DFT results

At the r2SCAN+rVV10 level, WCl5 adsorbed on a full inhibitor layer of acetic acid (bound by AcOH + OH* → C2H3O2* + H2O; 5.4 per nm²), less one molecule per cell, on a-Al2O3 with a surface OH coverage of 7.2 per nm² (surface cell area 1.11 nm²) (remark: one patch of a glass that a learned potential made; the reference layer relaxed to a lower form; the slab has a lower form) shows a shortest distance from the molecule's W to an inhibitor's O of 2.10 angstrom, a height of the precursor W atom above the topmost heavy atom of the undisturbed layer of 0.2 angstrom and a net molecular charge in the adsorbed state (Bader partitioning) of -0.13 e.